Computed values

Calculations on Co3 Mo1 Ti4 [P4/mmm, No. 123] with r²SCAN (remark: the magnetic order is undecided) yield a largest atomic moment of 1.46 μB, a magnetisation of 0.22 T, a size of the spin polarisation at Fermi level of 28 % and a lead of parallel spins over the best other order of 3 meV per magnetic atom.
Calculations on Ag2 Al1 In1 Se4 [I-4, No. 82] with r2SCAN+rVV10, harmonic yield a lowest phonon among the waves that double the cell (negative if imaginary) by r2SCAN of 21 cm⁻¹, a highest phonon at Γ without the LO shift by r2SCAN of 353 cm⁻¹, a lowest optical phonon at Γ (negative if imaginary) by r2SCAN of 20 cm⁻¹, a mean phonon frequency by r2SCAN of 147 cm⁻¹, a zero-point energy by r2SCAN of 27.4 meV per atom and a ratio of the lowest phonon gap's upper edge to its lower (1 if there is no gap) by r2SCAN of 1.13.
With GGA-PBEsol, we obtain for Cu3PS4 [Pmn21] a least principal strain coefficient in a field along the polar axis of -0.9 pC/N, a largest coupling of a shear thickness vibration of 0.2 %, a largest transverse coefficient e31,f of a clamped film of 0.16 C/m² and a largest harvesting figure e31,f²/ε of 0.2 GPa.
Calculations on alpha-Ta2C [P-3m1] with r²SCAN yield a shear modulus of 149 GPa and a Young's modulus of 377 GPa.
With r2SCAN+rVV10, we obtain for Ga1 Se4 Ta4 Te4 [F-43m, No. 216] a width of the clear window above the lowest plasmon of 0.00 eV, a width of the hyperbolic range of photon energy of 0.00 eV, a chroma C* of 4, a lightness L* of 63.9, a redness a* of 4 and a yellowness b* of 0.0.
Calculations on Cl1 Gd2 Ni2 [P6_3/mmc, No. 194] with HSE yield a calculated band gap of 0.0 eV.
Calculations on CuC4N2H4Cl2 [C2/m, No. 12] with r2SCAN+rVV10 (remark: the magnetic order is undecided) yield a largest atomic moment of 0.61 μB, a magnetisation of 0.08 T and a lead of parallel spins over the best other order of -6 meV per magnetic atom.
Calculations on Fe9 Ta2 Tm1 [R-3m, No. 166] with r2SCAN, for the best-conducting or the mean polarisation (remark: above a zero of ε1 at 0.59 eV that is too damped to count) yield an energy of the lowest plasmon for the best-conducting or the mean polarisation of 17.86 eV.
With r²SCAN, we obtain for the (110) surface of Zr6MnZn5 [Immm] (no spin) a surface energy of 1.8 J/m².
Calculations on perovskite potassium magnesium hydride with r²SCAN yield a calculated Kane energy of the transition across the least direct gap of 9.69 eV.
Calculations on Co2 Fe15 Nd2 [R-3m, No. 166] with r²SCAN yield a shear modulus of 58 GPa and a Young's modulus of 152 GPa.
With r2SCAN+U+rVV10, we obtain for monoclinic Y2MoO6 a net moment of 0.0 μB per atom.
With DD-r2SCANH with spin-orbit coupling, we obtain for BaGa(BO3)F2 [P63/m] an excess of the least direct gap over the band gap by DD-r2SCANH of 0.39 eV.
Calculations on Al4 C4 Zr1 [P-3m1, No. 164] with r²SCAN yield a phonon-limited resistivity at 300 K along the best direction in r2SCAN, with any correction for spin-orbit coupling of 65.25 μΩ cm.
Calculations on B2 S4 Sr1 [P2_1/c, No. 14] with r²SCAN yield a density of 2.97 g/cm³, an energy above competing phases of -18 meV/atom and a cohesive energy of 4.79 eV/atom.
Calculations on Li3Cd2In3 [Immm] with r²SCAN yield a bulk modulus of 40 GPa.
With Boltzmann equation in the hybrid HSE06, we obtain for MgNi4O8 [R-3m] (remark: without scattering by spins) a ratio of the best direction's lattice thermal conductivity to the worst's at 300 K by the Boltzmann equation in HSE06 of 4.96, a lattice thermal conductivity in its worst direction at 300 K by the Boltzmann equation in HSE06 of 8.44 W/(m K) and a mean lattice thermal conductivity in HSE06 at 300 K of 30.7 W/(m K).
Calculations on Hg1 O4 Tb2 [C2/m, No. 12] with r2SCANh yield a density of 9.25 g/cm³ and an energy above competing phases of -32 meV/atom.
With HSE, we obtain for Cu1 Hg2 In1 S4 [I-4, No. 82] a net moment of 0.0 μB per atom.
With r2SCAN+rVV10, we obtain for O1 Sc2 [R-3m, No. 166] a width of the hyperbolic range of photon energy of 0.00 eV, a chroma C* of 5, a lightness L* of 76, a redness a* of -5, a yellowness b* of 0.0 and a least plasma energy over polarisations of 2.53 eV.
With Boltzmann equation in r2SCAN, with Si's mass set to 70, we obtain for stannite-type Cu2ZnSiTe4 (temperature: 300, mass of: Si, mass: 70.0) a mean lattice thermal conductivity at 300 K by the Boltzmann equation in r2SCAN, with one element's mass changed of 9.02 W/(m K), a lattice thermal conductivity in its best direction at 300 K by the Boltzmann equation in r2SCAN, with one element's mass changed of 9.56 W/(m K), a lattice thermal conductivity in its worst direction at 300 K by the Boltzmann equation in r2SCAN, with one element's mass changed of 7.95 W/(m K), a ratio of the best direction's lattice thermal conductivity to the worst's at 300 K by the Boltzmann equation in r2SCAN, with one element's mass changed of 1.20, a mean lattice thermal conductivity with one isotope of each element at 300 K by the Boltzmann equation in r2SCAN, with one element's mass changed of 9.21 W/(m K) and a mean width of the phonons, as a share of their frequency, at 300 K by the Boltzmann equation in r2SCAN, with one element's mass changed of 1.14 %.
With phonons at Γ and the response to a field (r2SCAN+rVV10), we obtain for S4 Si1 Sr2 [P2_1, No. 4] (temperature: 600, bands: hse06, carriers: holes, doping: 19) a polar phonon's effective energy of 23 meV.
Calculations on Ca8 Ga8 O19 [Cm, No. 8] with r²SCAN yield a bulk modulus of 137 GPa.
With r²SCAN, we obtain for Bi1 Si2 Zr5(001) [I4/mcm, No. 140] a surface energy of 1.3 J/m².
With r²SCAN, we obtain for defect chalcopyrite CdIn2Te4 [I-4] an electronic permittivity of 8.45.
Calculations on lutetium sesquisulfide [R-3c, No. 167] with r2SCAN, averaged at 300 K, over all directions yield a mean hole mass of 1.03 mₑ.
With r2SCAN+U, we obtain for ferrous dititanate [Cmcm, No. 63] a calculated Kane energy of the transition across the least direct gap of 0.03 eV, a calculated height of the onset of absorption above the band gap of 0.10 eV, a birefringence at 589 nm of 0.138 and a refractive index at 589 nm of 2.58.
With r2SCANh, we obtain for Al4 O8 Ti1 [C2/m, No. 12] a calculated least direct gap of 3.89 eV, a density of 3.59 g/cm³ and an energy above competing phases of 23 meV/atom.
With HSE, we obtain for Cd1 Cu2 Se2 Si1 Te2 [C2, No. 5] a calculated least direct gap of 1.32 eV.
With r2SCAN+rVV10, we obtain for K2 S2 Se1 [Cmc2_1, No. 36] a density of 2.71 g/cm³, an energy above competing phases of -7 meV/atom and a cohesive energy of 3.11 eV/atom.
With Boltzmann equation in PET-MAD, on a structure that the potential relaxed and DFT didn't, we obtain for Ge1 Sc2 Te4 [C2/m, No. 12] (temperature: 300) a share of the lattice thermal conductivity that is tunnelling between modes at 300 K by the Boltzmann equation in a learned potential of 13.52 %, a share of the heat-carrying phonons' scattering that is by four-phonon collisions at 300 K by the Boltzmann equation in a learned potential of 13.1 %, a free path beyond which half of the heat is carried at 300 K by the Boltzmann equation in a learned potential of 11.4 nm, a lattice thermal conductivity along a at 300 K by the Boltzmann equation in a learned potential of 0.90 W/(m K), a lattice thermal conductivity along b at 300 K by the Boltzmann equation in a learned potential of 1.26 W/(m K) and a lattice thermal conductivity along c at 300 K by the Boltzmann equation in a learned potential of 1.00 W/(m K).
Calculations on Ge1 O5 Sn1 Sr1 [P-1, No. 2] with r²SCAN yield a volume of 14 Å³ per atom.